{"formula": "Ni2Cu13 (001)", "sg": "P-1", "case": "13.9-Å-thick slab", "xc": "r²SCAN", "mean distance to the nearest neighbour [Å]": 2.452, "distance between the film's outermost nuclei [Å]": 13.06, "shortest distance between two atoms [Å]": 2.344}